Relaxed structures from a DFT study of a Ga vacancy near the interface of pseudomorphic Al0.5Ga0.5N on GaN(0001)

They can include metastable forms and reference structures, such as a clean host or a free molecule. Learned potentials proposed many of the starting structures, and made any amorphous part.

A periodic cell (Al40Ga119N160, charge +2, net moment 1 μB), relaxed in r2SCAN:
319
Lattice="12.7344 0 0 0 11.0283 0 0 0 25.6158" pbc="T T T"
N 0.023 1.832 0.732
N 3.21 1.824 0.653
N 6.387 1.831 0.705
N 9.565 1.828 0.685
N 1.61 4.585 0.682
N 4.8 4.583 0.71
N 7.966 4.582 0.672
N 11.161 4.589 0.738
N 0.014 7.342 0.686
N 3.204 7.345 0.724
N 6.379 7.343 0.685
N 9.566 7.343 0.738
N 1.611 10.102 0.723
N 4.79 10.11 0.656
N 7.976 10.104 0.725
N 11.157 10.098 0.69
Ga 1.622 0.914 1.349
Ga 4.789 0.909 1.339
Ga 11.156 0.907 1.349
Ga 3.199 3.659 1.334
Ga 9.558 3.665 1.347
Ga 1.603 6.422 1.347
Ga 7.965 6.419 1.348
Ga 0.013 9.179 1.348
Ga 3.208 9.189 1.348
Ga 6.372 9.184 1.339
Ga 7.979 0.915 1.357
Ga 0.024 3.671 1.363
Ga 6.388 3.667 1.357
Ga 4.795 6.424 1.355
Ga 11.164 6.43 1.367
Ga 9.57 9.186 1.363
N 1.607 0.916 3.3
N 4.784 0.914 3.292
N 7.967 0.916 3.305
N 11.149 0.914 3.302
N 0.011 3.673 3.31
N 3.193 3.667 3.291
N 6.377 3.67 3.304
N 9.555 3.67 3.3
N 1.599 6.427 3.3
N 4.785 6.425 3.304
N 7.964 6.424 3.301
N 11.152 6.429 3.313
N 0.008 9.184 3.3
N 3.197 9.186 3.299
N 6.372 9.184 3.295
N 9.559 9.186 3.31
Ga 0.009 1.831 3.936
Ga 3.195 1.833 3.94
Ga 6.374 1.832 3.941
Ga 9.559 1.834 3.943
Ga 1.604 4.589 3.939
Ga 4.782 4.587 3.938
Ga 7.966 4.589 3.946
Ga 11.148 4.589 3.941
Ga 0.01 7.348 3.942
Ga 3.192 7.347 3.935
Ga 6.374 7.347 3.94
Ga 9.555 7.346 3.941
Ga 1.601 10.104 3.933
Ga 4.784 10.106 3.939
Ga 7.964 10.104 3.938
Ga 11.151 10.105 3.941
N 0 1.834 5.892
N 3.186 1.836 5.897
N 6.367 1.837 5.898
N 9.549 1.837 5.9
N 1.595 4.591 5.896
N 4.777 4.591 5.896
N 7.957 4.592 5.902
N 11.14 4.591 5.898
N 0 7.35 5.896
N 3.186 7.349 5.893
N 6.368 7.349 5.898
N 9.548 7.349 5.898
N 1.592 10.106 5.89
N 4.777 10.109 5.895
N 7.958 10.109 5.895
N 11.142 10.107 5.896
Ga 1.591 0.916 6.523
Ga 4.777 0.917 6.531
Ga 7.957 0.917 6.532
Ga 11.142 0.916 6.526
Ga -0.001 3.672 6.524
Ga 3.185 3.675 6.53
Ga 6.366 3.674 6.534
Ga 9.549 3.675 6.534
Ga 1.592 6.431 6.523
Ga 4.775 6.429 6.529
Ga 7.958 6.429 6.534
Ga 11.141 6.431 6.527
Ga -0.001 9.189 6.526
Ga 3.183 9.188 6.523
Ga 6.367 9.188 6.525
Ga 9.55 9.188 6.527
N 1.581 0.919 8.484
N 4.771 0.92 8.493
N 7.947 0.921 8.497
N 11.133 0.919 8.485
N 3.179 3.679 8.492
N 6.359 3.676 8.502
N 9.538 3.678 8.497
N 12.724 3.675 8.486
N 1.582 6.435 8.482
N 4.768 6.43 8.496
N 7.952 6.429 8.498
N 11.133 6.434 8.489
N 3.175 9.191 8.484
N 6.36 9.19 8.484
N 9.542 9.191 8.489
N 12.724 9.192 8.484
Ga 3.172 1.837 9.107
Ga 6.357 1.841 9.129
Ga 9.545 1.838 9.114
Ga 12.722 1.837 9.114
Ga 1.581 4.598 9.106
Ga 4.769 4.594 9.127
Ga 7.949 4.594 9.131
Ga 11.133 4.597 9.115
Ga 3.171 7.353 9.109
Ga 6.361 7.356 9.113
Ga 9.543 7.355 9.117
Ga 12.726 7.355 9.111
Ga 1.58 10.109 9.111
Ga 4.768 10.106 9.11
Ga 7.949 10.107 9.115
Ga 11.134 10.111 9.116
N 3.163 1.838 11.068
N 6.348 1.847 11.114
N 9.538 1.841 11.077
N 12.71 1.839 11.079
N 1.573 4.602 11.067
N 4.765 4.593 11.114
N 7.939 4.595 11.117
N 11.123 4.6 11.081
N 3.162 7.354 11.073
N 6.357 7.363 11.077
N 9.535 7.36 11.084
N 12.719 7.358 11.073
N 1.571 10.11 11.074
N 4.763 10.107 11.071
N 7.942 10.111 11.08
N 11.126 10.115 11.081
Ga 1.569 0.919 11.694
Ga 4.743 0.911 11.696
Ga 7.954 0.916 11.696
Ga 11.123 0.92 11.719
Ga 3.149 3.671 11.69
Ga 6.352 3.678 11.734
Ga 9.546 3.669 11.71
Ga 12.717 3.679 11.693
Ga 1.57 6.437 11.704
Ga 11.129 6.441 11.7
Ga 4.759 6.455 11.685
Ga 7.945 6.451 11.706
Ga 3.163 9.195 11.693
Ga 6.353 9.199 11.716
Ga 9.535 9.2 11.709
Ga 12.714 9.193 11.71
N 4.784 6.483 13.648
N 1.591 0.94 13.651
N 4.701 0.888 13.665
N 7.978 0.933 13.659
N 11.078 0.909 13.698
N 0.005 3.697 13.653
N 3.108 3.658 13.664
N 9.515 3.654 13.691
N 1.536 6.421 13.678
N 7.916 6.439 13.683
N 11.151 6.461 13.663
N 3.185 9.214 13.651
N 6.324 9.187 13.695
N 9.555 9.225 13.678
N 12.677 9.18 13.684
N 6.373 3.697 13.826
Ga 6.332 1.738 14.23
Al 1.552 4.603 14.247
Ga 4.668 4.65 14.199
Al 8.007 4.64 14.218
Al 3.147 1.833 14.252
Al 9.522 1.836 14.287
Ga 12.708 1.842 14.267
Ga 11.137 4.607 14.265
Ga 3.148 7.372 14.264
Al 6.351 7.37 14.258
Ga 9.542 7.377 14.277
Al 12.714 7.364 14.256
Ga 1.566 10.117 14.268
Al 4.743 10.101 14.262
Ga 7.942 10.123 14.308
Al 11.122 10.119 14.268
N 3.111 1.827 16.138
Al 6.328 3.677 16.124
N 1.53 4.582 16.147
N 4.718 10.083 16.146
N 6.339 1.846 16.224
N 9.453 1.823 16.211
N 12.725 1.86 16.23
N 4.754 4.63 16.209
N 7.931 4.597 16.153
N 11.15 4.628 16.233
N 6.318 7.338 16.163
N 12.68 7.343 16.157
N 3.191 7.367 16.227
N 9.552 7.396 16.249
N 1.597 10.131 16.23
N 11.08 10.1 16.169
N 7.951 10.19 16.304
Al 1.564 0.924 16.792
Ga 11.105 0.919 16.805
Ga 3.135 3.658 16.761
Ga 9.543 3.678 16.789
Al 12.715 3.679 16.78
Ga 1.559 6.433 16.788
Al 4.758 6.446 16.77
Ga 7.932 6.449 16.788
Al 11.128 6.455 16.79
Al 3.164 9.196 16.789
Ga 6.324 9.203 16.807
Al 9.522 9.228 16.814
Ga 12.705 9.196 16.8
Ga 4.708 0.906 16.87
Al 7.868 0.991 16.884
N 4.575 0.797 18.727
N 1.564 0.943 18.686
N 3.106 3.643 18.729
N 0.016 3.687 18.678
N 4.808 6.429 18.676
N 11.161 6.473 18.691
N 3.183 9.165 18.683
N 9.535 9.26 18.712
N 11.067 0.904 18.767
N 9.561 3.665 18.755
N 1.536 6.398 18.755
N 7.916 6.393 18.757
N 6.315 9.148 18.767
N 12.677 9.177 18.761
N 7.853 1.087 18.928
Al 3.171 1.785 19.299
Ga 12.72 1.834 19.337
Al 1.534 4.584 19.324
Ga 11.201 4.629 19.339
Al 6.356 7.34 19.343
Ga 3.137 7.371 19.334
Ga 9.57 7.407 19.34
Al 12.723 7.364 19.332
Ga 1.587 10.119 19.318
Al 4.734 10.107 19.299
Al 11.124 10.117 19.345
Al 9.585 1.875 19.393
Ga 4.469 4.729 19.413
Al 8.235 4.709 19.44
Ga 7.891 10.116 19.394
N 6.956 2.055 19.611
N 6.641 1.845 21.008
N 3.171 1.812 21.199
N 1.577 4.562 21.212
N 7.974 4.588 21.232
N 6.348 7.314 21.223
N 12.715 7.324 21.221
N 4.759 10.051 21.201
N 11.124 10.082 21.232
N 9.592 1.819 21.257
N 0.06 1.852 21.294
N 4.841 4.582 21.254
N 11.2 4.612 21.293
N 3.233 7.342 21.286
N 9.599 7.361 21.292
N 1.64 10.115 21.282
N 8.014 10.09 21.323
Ga 4.79 0.878 21.73
Al 6.432 3.668 21.8
Al 1.62 0.904 21.86
Al 8.08 0.868 21.869
Ga 11.194 0.896 21.895
Ga 3.168 3.63 21.879
Al 0.029 3.667 21.878
Ga 9.605 3.654 21.915
Ga 1.592 6.416 21.875
Al 4.803 6.44 21.882
Al 11.171 6.433 21.88
Ga 7.968 6.456 21.901
Ga 0.013 9.177 21.871
Al 3.199 9.178 21.86
Ga 6.365 9.171 21.88
Al 9.588 9.175 21.888
N 1.657 0.929 23.748
N 4.796 0.902 23.718
N 8.022 0.932 23.74
N 6.43 3.666 23.686
N 3.242 9.199 23.747
N 11.138 0.888 23.838
N 3.173 3.649 23.81
N 9.543 3.65 23.839
N 0.059 3.689 23.762
N 1.576 6.403 23.821
N 4.834 6.433 23.755
N 7.942 6.402 23.831
N 11.197 6.446 23.764
N 6.354 9.153 23.822
N 9.61 9.198 23.771
N 12.722 9.161 23.822
Ga 0.038 1.832 24.407
Al 3.218 1.82 24.372
Ga 6.399 1.824 24.38
Al 9.577 1.824 24.415
Al 1.609 4.586 24.41
Ga 4.809 4.576 24.384
Al 7.973 4.577 24.399
Ga 11.178 4.596 24.416
Al 0.017 7.344 24.411
Ga 3.206 7.346 24.399
Al 6.38 7.339 24.416
Ga 9.579 7.345 24.416
Ga 1.619 10.102 24.395
Al 4.796 10.105 24.374
Ga 7.984 10.097 24.4
Al 11.165 10.095 24.418

A periodic cell (Al40Ga119N160, charge +2, net moment 1 μB), relaxed in r2SCAN:
319
Lattice="12.7344 0 0 0 11.0283 0 0 0 25.6158" pbc="T T T"
N 0.003 1.845 0.737
N 3.182 1.843 0.686
N 6.37 1.845 0.72
N 9.551 1.843 0.686
N 1.589 4.602 0.699
N 4.78 4.604 0.74
N 7.96 4.601 0.685
N 11.146 4.603 0.736
N 3.186 7.36 0.734
N 6.367 7.359 0.686
N 9.554 7.359 0.73
N 12.733 7.359 0.689
N 1.594 10.117 0.732
N 4.774 10.114 0.685
N 7.961 10.116 0.726
N 11.142 10.114 0.687
Ga 4.774 0.923 1.337
Ga 7.964 0.927 1.348
Ga 11.137 0.921 1.344
Ga 3.181 3.679 1.344
Ga 9.546 3.679 1.342
Ga 1.587 6.439 1.347
Ga 7.955 6.437 1.34
Ga 6.364 9.194 1.34
Ga 12.73 9.194 1.344
Ga 1.6 0.927 1.357
Ga 0.005 3.685 1.361
Ga 6.377 3.682 1.352
Ga 4.784 6.445 1.356
Ga 11.149 6.444 1.356
Ga 3.191 9.2 1.355
Ga 9.556 9.199 1.352
N 1.593 0.923 3.308
N 4.773 0.922 3.296
N 7.96 0.923 3.302
N 11.139 0.921 3.3
N 0 3.68 3.311
N 3.181 3.678 3.301
N 6.37 3.679 3.305
N 9.548 3.678 3.299
N 1.588 6.436 3.303
N 4.777 6.438 3.308
N 7.957 6.435 3.298
N 11.143 6.438 3.308
N 3.184 9.195 3.307
N 6.365 9.193 3.297
N 9.551 9.194 3.305
N 12.731 9.193 3.301
Ga 3.183 1.841 3.94
Ga 6.364 1.84 3.935
Ga 9.548 1.842 3.94
Ga 12.73 1.84 3.939
Ga 1.59 4.599 3.941
Ga 4.773 4.597 3.935
Ga 7.957 4.599 3.94
Ga 11.137 4.598 3.939
Ga 3.18 7.355 3.937
Ga 6.367 7.356 3.939
Ga 9.546 7.355 3.937
Ga 12.731 7.356 3.942
Ga 1.588 10.112 3.938
Ga 4.774 10.114 3.938
Ga 7.955 10.113 3.935
Ga 11.139 10.113 3.941
N 3.184 1.837 5.893
N 6.368 1.837 5.889
N 9.551 1.838 5.892
N 12.733 1.836 5.892
N 1.591 4.594 5.893
N 4.776 4.594 5.889
N 7.96 4.595 5.892
N 11.141 4.594 5.892
N -0.001 7.352 5.894
N 3.183 7.351 5.89
N 6.369 7.352 5.891
N 9.55 7.352 5.891
N 1.591 10.108 5.891
N 4.776 10.109 5.891
N 7.96 10.109 5.889
N 11.142 10.109 5.893
Ga 1.593 0.918 6.53
Ga 4.778 0.918 6.529
Ga 7.961 0.917 6.53
Ga 11.143 0.918 6.531
Ga 0 3.674 6.53
Ga 3.186 3.675 6.529
Ga 6.37 3.674 6.528
Ga 9.553 3.675 6.533
Ga 1.593 6.432 6.529
Ga 4.778 6.432 6.527
Ga 7.962 6.432 6.531
Ga 11.143 6.431 6.532
Ga 0.001 9.189 6.531
Ga 3.185 9.189 6.528
Ga 6.371 9.189 6.528
Ga 9.552 9.189 6.531
N 1.589 0.915 8.483
N 4.775 0.915 8.479
N 7.959 0.915 8.483
N 11.139 0.915 8.482
N 3.182 3.673 8.48
N 6.368 3.671 8.48
N 9.549 3.671 8.484
N 12.73 3.671 8.482
N 1.588 6.429 8.478
N 4.775 6.429 8.479
N 7.959 6.428 8.481
N 11.139 6.428 8.484
N 3.181 9.185 8.48
N 6.368 9.186 8.478
N 9.549 9.186 8.484
N 12.73 9.186 8.481
Ga 3.182 1.834 9.115
Ga 6.365 1.833 9.118
Ga 9.549 1.834 9.124
Ga 12.728 1.833 9.121
Ga 1.586 4.592 9.114
Ga 4.774 4.591 9.116
Ga 7.957 4.591 9.121
Ga 11.138 4.59 9.125
Ga 3.179 7.345 9.115
Ga 6.367 7.349 9.116
Ga 9.546 7.347 9.124
Ga 12.73 7.348 9.118
Ga 1.586 10.103 9.117
Ga 4.775 10.104 9.112
Ga 7.955 10.105 9.123
Ga 11.139 10.107 9.121
N 3.184 1.832 11.067
N 6.366 1.829 11.071
N 9.551 1.831 11.077
N 12.727 1.829 11.075
N 1.585 4.589 11.063
N 4.778 4.587 11.067
N 7.96 4.588 11.073
N 11.139 4.585 11.08
N 3.179 7.337 11.067
N 6.37 7.346 11.065
N 9.547 7.344 11.078
N 12.731 7.345 11.068
N 1.585 10.097 11.069
N 4.777 10.099 11.061
N 7.956 10.103 11.076
N 11.14 10.106 11.072
Ga 1.588 0.909 11.691
Ga 4.777 0.906 11.7
Ga 7.958 0.913 11.71
Ga 11.14 0.911 11.723
Ga -0.001 3.666 11.709
Ga 3.18 3.677 11.693
Ga 6.369 3.666 11.706
Ga 9.548 3.667 11.719
Ga 1.586 6.424 11.709
Ga 4.779 6.426 11.697
Ga 7.956 6.424 11.716
Ga 11.141 6.426 11.707
Ga 3.185 9.177 11.689
Ga 6.366 9.179 11.71
Ga 9.55 9.184 11.707
Ga 12.726 9.18 11.71
N 1.621 0.92 13.643
N 3.15 3.667 13.649
N 4.811 6.441 13.646
N 3.214 9.186 13.635
N 4.745 0.884 13.661
N 7.985 0.931 13.666
N 11.114 0.895 13.695
N 9.52 3.649 13.683
N 0.03 3.675 13.669
N 6.398 3.676 13.662
N 1.553 6.404 13.673
N 7.927 6.405 13.681
N 11.171 6.439 13.661
N 6.337 9.159 13.672
N 9.579 9.201 13.659
N 12.694 9.16 13.673
Al 3.186 1.848 14.192
Ga 1.594 10.082 14.241
Al 4.771 10.088 14.238
Ga 0.012 1.819 14.281
Ga 6.356 1.82 14.28
Al 9.546 1.832 14.267
Al 1.591 4.588 14.252
Ga 4.776 4.588 14.259
Al 7.959 4.585 14.259
Ga 11.141 4.585 14.276
Ga 3.185 7.331 14.256
Al 6.367 7.343 14.259
Ga 9.548 7.345 14.275
Al 12.731 7.343 14.257
Ga 7.955 10.1 14.275
Al 11.138 10.099 14.262
N 3.155 1.861 16.058
N 4.726 10.06 16.13
N 9.513 1.816 16.163
N 1.557 4.567 16.154
N 4.806 4.6 16.218
N 7.926 4.561 16.155
N 11.18 4.598 16.242
N 3.213 7.328 16.211
N 6.333 7.324 16.158
N 12.7 7.329 16.156
N 9.578 7.364 16.235
N 1.632 10.088 16.196
N 7.978 10.118 16.23
N 11.106 10.086 16.164
N 0.073 1.817 16.283
N 6.352 1.823 16.268
Al 1.696 0.881 16.702
Ga 4.69 0.894 16.731
Al 7.94 0.915 16.819
Ga 11.132 0.908 16.786
Al 0.016 3.663 16.782
Ga 3.18 3.675 16.773
Al 6.365 3.655 16.782
Ga 9.541 3.666 16.801
Ga 1.579 6.419 16.791
Al 4.785 6.417 16.787
Ga 7.949 6.42 16.8
Al 11.146 6.433 16.789
Al 3.185 9.137 16.777
Ga 6.349 9.184 16.788
Al 9.544 9.191 16.801
Ga 12.729 9.184 16.784
N 2.263 0.709 18.541
N 4.005 0.659 18.582
N 6.411 3.888 18.647
N 8.102 0.874 18.668
N 0.042 3.705 18.693
N 4.821 6.444 18.688
N 11.18 6.474 18.689
N 3.197 9.045 18.673
N 9.583 9.219 18.698
N 11.116 0.909 18.763
N 3.148 3.729 18.758
N 9.533 3.673 18.771
N 1.531 6.402 18.757
N 7.934 6.44 18.765
N 6.291 9.203 18.755
N 12.716 9.202 18.756
Al 9.494 1.858 19.348
Al 1.578 4.623 19.348
Ga 11.128 4.652 19.34
Ga 3.182 7.271 19.345
Al 6.359 7.365 19.326
Ga 9.556 7.379 19.335
Al 12.73 7.366 19.329
Ga 1.666 10.016 19.331
Al 4.662 10.016 19.319
Ga 7.932 10.133 19.342
Al 11.135 10.108 19.337
Ga 12.481 2.005 19.44
Ga 4.792 4.623 19.361
Al 7.987 4.62 19.353
Al 3.196 2.037 19.467
N 9.532 1.832 21.235
N 1.558 4.589 21.238
N 7.937 4.593 21.235
N 6.329 7.346 21.222
N 12.7 7.347 21.223
N 4.72 10.098 21.204
N 11.108 10.098 21.228
N 0.038 1.87 21.302
N 3.145 1.87 21.288
N 4.804 4.634 21.311
N 11.183 4.624 21.299
N 3.211 7.366 21.307
N 9.587 7.378 21.297
N 1.629 10.14 21.283
N 7.988 10.124 21.3
N 6.396 1.866 21.468
Al 1.605 0.922 21.878
Ga 4.764 0.908 21.861
Al 7.981 0.915 21.851
Ga 11.116 0.901 21.895
Al 0.013 3.716 21.9
Ga 3.179 3.725 21.925
Al 6.378 3.714 21.863
Ga 9.545 3.683 21.881
Ga 1.577 6.446 21.882
Ga 7.951 6.449 21.869
Al 4.784 6.455 21.881
Al 11.149 6.452 21.873
Al 3.184 9.19 21.875
Ga 6.353 9.198 21.86
Al 9.552 9.195 21.868
Ga 12.725 9.196 21.869
N 1.624 0.948 23.762
N 4.736 0.903 23.825
N 8.005 0.944 23.76
N 11.113 0.908 23.835
N 0.039 3.705 23.778
N 6.404 3.716 23.767
N 9.521 3.667 23.832
N 1.555 6.422 23.836
N 7.926 6.427 23.827
N 4.813 6.466 23.772
N 11.181 6.463 23.765
N 3.217 9.218 23.764
N 6.328 9.181 23.82
N 9.589 9.219 23.762
N 12.702 9.18 23.825
N 3.149 3.676 23.858
Ga 0.007 1.849 24.408
Al 3.18 1.846 24.405
Ga 6.377 1.85 24.378
Al 9.548 1.847 24.406
Al 1.587 4.609 24.425
Ga 4.788 4.614 24.41
Al 7.96 4.607 24.403
Ga 11.146 4.611 24.404
Ga 3.189 7.363 24.4
Al 6.366 7.363 24.403
Ga 9.556 7.365 24.395
Al 12.73 7.361 24.408
Ga 1.596 10.118 24.399
Al 4.772 10.113 24.404
Ga 7.963 10.118 24.389
Al 11.14 10.111 24.407

A periodic cell (Al40Ga119N160, charge +2, net moment 1 μB), relaxed in r2SCAN:
319
Lattice="12.7344 0 0 0 11.0283 0 0 0 25.6158" pbc="T T T"
N 0.008 1.833 0.735
N 3.189 1.832 0.681
N 6.376 1.833 0.72
N 9.557 1.827 0.693
N 1.598 4.588 0.688
N 4.783 4.591 0.733
N 7.965 4.589 0.686
N 11.154 4.59 0.743
N 0.003 7.346 0.69
N 3.19 7.348 0.731
N 6.371 7.343 0.686
N 9.557 7.345 0.735
N 1.598 10.105 0.731
N 4.78 10.102 0.682
N 7.966 10.102 0.73
N 11.147 10.1 0.69
Ga 4.778 0.911 1.335
Ga 11.146 0.908 1.346
Ga 3.186 3.666 1.341
Ga 6.38 3.671 1.349
Ga 9.552 3.665 1.343
Ga 1.593 6.424 1.343
Ga 7.958 6.423 1.346
Ga 0.002 9.182 1.345
Ga 6.366 9.181 1.34
Ga 1.606 0.917 1.353
Ga 7.968 0.915 1.351
Ga 0.016 3.672 1.359
Ga 4.786 6.431 1.354
Ga 11.155 6.431 1.36
Ga 3.195 9.189 1.352
Ga 9.562 9.187 1.355
N 1.596 0.917 3.306
N 4.775 0.915 3.294
N 7.961 0.917 3.305
N 11.143 0.914 3.302
N 0.004 3.674 3.31
N 3.183 3.672 3.299
N 6.371 3.674 3.303
N 9.55 3.672 3.3
N 1.591 6.429 3.3
N 4.778 6.432 3.307
N 7.958 6.429 3.301
N 11.145 6.432 3.31
N -0.001 9.186 3.301
N 3.186 9.189 3.305
N 6.366 9.186 3.297
N 9.553 9.188 3.307
Ga -0.001 1.834 3.938
Ga 3.185 1.835 3.938
Ga 6.365 1.835 3.934
Ga 9.55 1.835 3.94
Ga 1.593 4.593 3.941
Ga 4.775 4.591 3.935
Ga 7.959 4.592 3.94
Ga 11.141 4.591 3.938
Ga 3.182 7.35 3.936
Ga 9.548 7.349 3.939
Ga 0.001 7.35 3.942
Ga 6.367 7.351 3.941
Ga 1.59 10.107 3.937
Ga 4.775 10.108 3.938
Ga 7.956 10.106 3.936
Ga 11.143 10.106 3.942
N -0.001 1.837 5.892
N 3.183 1.837 5.891
N 6.366 1.837 5.888
N 9.55 1.837 5.893
N 1.592 4.595 5.893
N 4.774 4.594 5.889
N 7.959 4.595 5.893
N 11.141 4.594 5.892
N -0.001 7.352 5.894
N 3.182 7.352 5.89
N 6.366 7.353 5.893
N 9.549 7.352 5.892
N 1.59 10.109 5.891
N 4.775 10.109 5.891
N 7.958 10.108 5.89
N 11.142 10.108 5.894
Ga 1.593 0.918 6.531
Ga 4.777 0.919 6.528
Ga 7.959 0.918 6.529
Ga 11.144 0.918 6.531
Ga 0.001 3.675 6.53
Ga 3.185 3.675 6.529
Ga 6.368 3.675 6.528
Ga 9.552 3.675 6.531
Ga 1.592 6.433 6.53
Ga 4.775 6.433 6.528
Ga 7.96 6.433 6.53
Ga 11.143 6.433 6.53
Ga 0.001 9.19 6.532
Ga 3.184 9.191 6.529
Ga 6.368 9.191 6.53
Ga 9.55 9.19 6.531
N 1.586 0.922 8.483
N 4.77 0.922 8.478
N 7.953 0.92 8.481
N 11.138 0.92 8.481
N 3.178 3.678 8.479
N 6.362 3.678 8.481
N 9.547 3.677 8.482
N 12.729 3.677 8.482
N 1.584 6.436 8.48
N 4.768 6.437 8.48
N 7.954 6.436 8.481
N 11.136 6.436 8.482
N 3.178 9.195 8.482
N 6.362 9.196 8.48
N 9.545 9.193 8.484
N 12.728 9.193 8.482
Ga 3.179 1.841 9.119
Ga 6.359 1.839 9.119
Ga 9.545 1.838 9.117
Ga 12.726 1.84 9.122
Ga 1.586 4.598 9.116
Ga 4.766 4.597 9.116
Ga 7.954 4.598 9.116
Ga 11.137 4.598 9.119
Ga 3.173 7.356 9.118
Ga 6.36 7.357 9.113
Ga 9.543 7.356 9.121
Ga 12.727 7.356 9.121
Ga 1.583 10.112 9.122
Ga 4.769 10.115 9.118
Ga 7.952 10.113 9.124
Ga 11.136 10.112 9.123
N 3.18 1.843 11.07
N 6.358 1.84 11.071
N 9.545 1.837 11.067
N 12.723 1.841 11.076
N 1.585 4.602 11.066
N 4.763 4.599 11.068
N 7.955 4.6 11.068
N 11.137 4.601 11.071
N 3.167 7.36 11.07
N 6.358 7.362 11.063
N 9.541 7.358 11.075
N 12.724 7.358 11.072
N 1.578 10.114 11.075
N 4.769 10.12 11.069
N 7.95 10.115 11.079
N 11.135 10.113 11.074
Ga 1.586 0.925 11.704
Ga 4.77 0.926 11.72
Ga 7.951 0.927 11.71
Ga 11.134 0.92 11.718
Ga 3.172 3.68 11.707
Ga 6.358 3.68 11.692
Ga 9.551 3.673 11.698
Ga 12.73 3.681 11.703
Ga 1.579 6.437 11.712
Ga 4.764 6.442 11.69
Ga 7.947 6.442 11.701
Ga 11.133 6.439 11.708
Ga 3.176 9.2 11.701
Ga 6.356 9.198 11.71
Ga 9.543 9.196 11.711
Ga 12.724 9.194 11.718
N 6.386 3.704 13.643
N 4.785 6.466 13.636
N 1.616 0.946 13.655
N 4.744 0.917 13.689
N 7.975 0.95 13.667
N 11.104 0.901 13.683
N 0.025 3.7 13.655
N 3.141 3.666 13.669
N 9.529 3.652 13.654
N 1.543 6.422 13.676
N 7.911 6.426 13.665
N 11.154 6.458 13.666
N 3.204 9.225 13.651
N 6.324 9.185 13.672
N 9.567 9.211 13.67
N 12.692 9.178 13.684
Ga 4.759 4.613 14.245
Al 7.97 4.592 14.195
Al 6.342 7.364 14.236
Al 3.176 1.85 14.255
Al 9.544 1.84 14.261
Ga 12.728 1.843 14.271
Ga 6.362 1.863 14.292
Al 1.584 4.603 14.255
Ga 11.138 4.596 14.267
Ga 3.164 7.369 14.257
Ga 9.528 7.355 14.275
Al 12.719 7.36 14.26
Ga 1.582 10.121 14.271
Al 4.767 10.121 14.257
Ga 7.943 10.122 14.278
Al 11.132 10.113 14.267
N 3.148 1.834 16.15
N 7.973 4.561 16.061
N 6.296 7.34 16.128
N 9.513 1.82 16.157
N 0.024 1.86 16.231
N 1.559 4.584 16.155
N 4.787 4.644 16.2
N 11.175 4.613 16.234
N 12.676 7.339 16.159
N 3.176 7.396 16.21
N 1.605 10.141 16.233
N 4.739 10.104 16.153
N 7.966 10.139 16.238
N 11.091 10.086 16.167
N 6.392 1.923 16.289
N 9.532 7.355 16.271
Al 6.398 3.787 16.728
Ga 7.886 6.376 16.71
Al 1.596 0.935 16.792
Ga 4.778 0.94 16.791
Al 7.947 0.943 16.841
Ga 11.129 0.918 16.798
Al 0.011 3.68 16.789
Ga 3.184 3.682 16.781
Ga 9.552 3.663 16.78
Ga 1.567 6.437 16.785
Al 11.128 6.43 16.779
Al 4.728 6.465 16.777
Al 3.174 9.214 16.788
Ga 6.347 9.185 16.788
Al 9.527 9.198 16.789
Ga 12.717 9.193 16.798
N 6.554 4.453 18.536
N 7.41 5.955 18.596
N 4.559 0.776 18.701
N 8.128 0.855 18.686
N 1.63 0.958 18.691
N 0.068 3.695 18.69
N 11.191 6.427 18.69
N 4.659 6.527 18.674
N 3.189 9.224 18.688
N 9.584 9.198 18.697
N 11.149 0.896 18.762
N 9.595 3.612 18.761
N 3.201 3.674 18.755
N 1.534 6.406 18.751
N 6.343 9.114 18.758
N 12.7 9.167 18.767
Ga 0.022 1.847 19.338
Al 1.61 4.596 19.328
Ga 4.757 4.711 19.333
Al 6.224 7.304 19.322
Al 0.027 7.351 19.334
Ga 3.109 7.394 19.343
Al 4.774 10.049 19.341
Ga 1.597 10.138 19.333
Al 11.162 10.131 19.333
Al 9.577 1.793 19.352
Al 3.169 1.866 19.35
Ga 11.201 4.566 19.35
Ga 9.839 7.496 19.433
Ga 7.931 10.119 19.351
Al 8.121 4.447 19.467
N 3.153 1.819 21.231
N 9.546 1.803 21.243
N 1.574 4.57 21.222
N 6.331 7.308 21.208
N 12.695 7.322 21.225
N 4.745 10.063 21.226
N 11.108 10.073 21.225
N 0.044 1.85 21.3
N 7.973 4.541 21.289
N 4.823 4.62 21.283
N 11.195 4.598 21.307
N 9.586 7.349 21.299
N 3.201 7.371 21.305
N 1.623 10.127 21.297
N 7.994 10.099 21.306
N 6.408 1.845 21.468
Ga 4.765 0.893 21.84
Al 1.604 0.917 21.874
Al 7.992 0.898 21.853
Ga 11.158 0.9 21.88
Ga 9.593 3.631 21.922
Al 0.031 3.666 21.877
Ga 3.191 3.668 21.869
Al 6.374 3.688 21.876
Ga 1.584 6.418 21.878
Al 4.768 6.437 21.877
Ga 7.936 6.412 21.871
Al 11.174 6.405 21.897
Ga -0.001 9.179 21.872
Al 3.183 9.189 21.875
Ga 6.362 9.169 21.871
Al 9.556 9.202 21.89
N 1.635 0.934 23.766
N 4.744 0.887 23.818
N 8.013 0.924 23.763
N 11.122 0.886 23.834
N 0.048 3.689 23.769
N 3.16 3.653 23.825
N 6.408 3.699 23.769
N 1.56 6.405 23.832
N 4.814 6.449 23.764
N 7.932 6.407 23.82
N 11.184 6.444 23.775
N 3.222 9.205 23.766
N 6.338 9.156 23.825
N 9.595 9.197 23.77
N 12.707 9.161 23.828
N 9.536 3.643 23.857
Ga 0.017 1.832 24.401
Al 3.19 1.83 24.397
Ga 6.381 1.828 24.376
Al 9.561 1.818 24.415
Al 1.599 4.586 24.407
Ga 4.784 4.594 24.401
Al 7.968 4.585 24.407
Ga 11.166 4.587 24.415
Al 0.005 7.346 24.411
Al 6.367 7.342 24.406
Ga 9.561 7.345 24.405
Ga 3.19 7.352 24.397
Ga 1.602 10.108 24.397
Al 4.777 10.099 24.399
Ga 7.966 10.101 24.396
Al 11.15 10.097 24.41
